Calculations on Al5Ru6Si in #65 with r2SCAN meta-GGA yield a mean Ru Bader volume of 20.4 Å^3, a mean Al Bader volume of 4.8 Å^3 and a mean Si Bader volume of 10.6 Å^3.
With r2SCAN+rVV10, we obtain for ZnFr4Sb2 in #166 a mean Fr Bader volume of 50.2 Å^3, a mean Zn Bader volume of 27.5 Å^3 and a mean Sb Bader volume of 62.7 Å^3.
Calculations on Rb3TlTe2 in Ibam with r2SCAN+rVV10 yield a mean Rb Bader volume of 32.1 Å^3, a mean Tl Bader volume of 36.2 Å^3 and a mean Te Bader volume of 61.5 Å^3.
Calculations on Cr7W in #166 with r2SCAN meta-GGA yield a mean W Bader volume of 18.3 Å^3 and a mean Cr Bader volume of 12.6 Å^3.
Calculations on MgRa2PoO6 in #225 with r2SCAN meta-GGA yield a mean Ra Bader volume of 24.6 Å^3, a mean Mg Bader volume of 5.0 Å^3, a mean Po Bader volume of 11.4 Å^3 and a mean O Bader volume of 14.0 Å^3.
With r2SCAN+rVV10, we obtain for Ga2ScNaI6 in #146 a mean Na Bader volume of 10.1 Å^3, a mean Sc Bader volume of 11.5 Å^3, a mean Ga Bader volume of 24.8 Å^3 and a mean I Bader volume of 49.5 Å^3.
With r2SCAN+rVV10, we obtain for chlorothiazide (C7H6O4N3S2Cl) in #1 a mean C Bader volume of 9.7 Å^3, a mean H Bader volume of 4.2 Å^3, a mean O Bader volume of 17.6 Å^3, a mean N Bader volume of 15.7 Å^3, a mean S Bader volume of 5.5 Å^3 and a mean Cl Bader volume of 29.2 Å^3.
Calculations on Eu4LiB3N6 in #229 with r2SCAN meta-GGA yield a mean Li Bader volume of 3.3 Å^3, a mean Eu Bader volume of 18.4 Å^3, a mean B Bader volume of 3.6 Å^3 and a mean N Bader volume of 18.1 Å^3.
With r2SCAN meta-GGA, we obtain for Ru3Fe3V2 in #160 a mean V Bader volume of 9.4 Å^3, a mean Fe Bader volume of 11.3 Å^3 and a mean Ru Bader volume of 16.9 Å^3.
With r2SCAN meta-GGA, we obtain for SnNi3Mg2 in #194 a mean Mg Bader volume of 6.0 Å^3, a mean Ni Bader volume of 18.2 Å^3 and a mean Sn Bader volume of 22.6 Å^3.
With r2SCAN+rVV10, we obtain for AuGe2Te2 in #15 a mean Au Bader volume of 24.4 Å^3, a mean Ge Bader volume of 19.3 Å^3 and a mean Te Bader volume of 32.7 Å^3.
Calculations on C12H10N2S6 in #2 with r2SCAN+rVV10 yield a mean C Bader volume of 9.8 Å^3, a mean H Bader volume of 6.7 Å^3, a mean N Bader volume of 22.5 Å^3 and a mean S Bader volume of 24.3 Å^3.